First-principles data

r2SCAN run on CuAu-I ordered InGaAs2, Te_As-v_As complex, compositionally ordered alloy finished: complex binding energy ((Te_As–v_As)^{••} formed from Te_As^{•} + v_As^{•}, energy released on pairing) = 0.00 eV
r2SCAN run on Ta2CrB2 in P4/mbm, (100) slab, outermost layer half a layer of Cr, subsurface B finished: work function φ = 4.1 eV
r²SCAN+rVV10 with HSE06 band edges run on Mo2SeS3 in P3m1, S_Mo center, crystallographic site 1a located at 0, 0, 0 (remark: further charges may be stable) finished: (0/-) acceptor level above the valence band = 0.71 eV, (0/-) acceptor level below the conduction band = 0.46 eV
r2SCAN run on MnSnSb in Fmmm, (111) slab, outermost layer Sn, subsurface Mn finished: work function φ = 4.2 eV
r2SCAN run on LiZr2(AsO4)3 in R-3c, (10-14) slab, outermost layer O, subsurface ZrO, from the bulk band edges finished: IP = 7.2 eV
r2SCAN run on BaCe2ZnS5 in I4/mcm, (101) slab, outermost layer half a layer of S, subsurface S and Ce finished: on-site magnetic moment μ of the outermost Ce atoms = 0.99 μB
r²SCAN+rVV10 with HSE06 band edges run on CuInGeSe₄ in #82, neodymium atom occupying an indium lattice site, Δμ at the growth limit of lowest defect ΔHf finished: formation energy at the VBM for charge state 0 = 1.81 eV, formation energy at the VBM for charge state -1 = 3.54 eV, formation energy at the VBM for charge state -2 = 4.90 eV
r²SCAN with HSE06 band edges run on YScO3 in Pnma, Zr_Y center, growth conditions giving the lowest defect formation energy finished: midgap formation energy = -0.50 eV
HSE06 run on zinc-blende ZnS in F-43m, interstitial vanadium diffusion, 2+ charge state, unpaired electrons: 3 (remark: By the program's test, r2SCAN's top is a crossing of two electronic states, and not a smooth saddle) finished: migration barrier in all three dimensions = 1.64 eV
r2SCAN run on La2SiO4Se in Pbcm finished: formation energy = -3.3 eV atom⁻¹
r2SCAN run on Hf3AlN in Cmcm, (010) slab, outermost layer half a layer of Al, subsurface 2 Hf finished: surface energy = 2.2 J/m²
r²SCAN+U run on rhodonite (MnSiO3), (01-1) slab, outermost layer half a layer of O, subsurface Mn (out of MnO), O (out of MnO), half a layer of O and Si finished: surface energy = 0.7 J/m²
HSE06 run on Ba2HfSnO6 in Fm-3m, (311) slab, outermost layer half a layer of Sn, subsurface BaO3, from the bulk band edges finished: electron affinity (EA) = 0.6 eV
DD-RSH-CAM run on pyrochlore Y2Ge2O7 in Fd-3m, O vacancy, site 48f at 0.42 0.12 0.12 (remark: further charges may be stable) finished: (2+/0) transition level above the valence band = 4.59 eV, (2+/0) transition level below the conduction band = 1.97 eV, (0/2-) transition level above the valence band = 5.92 eV, (0/2-) transition level below the conduction band = 0.64 eV
r²SCAN+U run on CrO2 in Pnma, v_Cr^{×} center, in the chromium-rich limit finished: E_form = 8.3 eV
HSE06 run on wurtzite GaN in P63mc, Ca on Ga's site next to Ca on Ga's site finished: complex binding energy ((Ca_Ga–Ca_Ga)′ formed from Ca_Ga′ + Ca_Ga^{×}, energy released on pairing) = 0.19 eV, complex binding energy ((Ca_Ga–Ca_Ga)′′ formed from Ca_Ga′ + Ca_Ga′, energy released on pairing) = -0.57 eV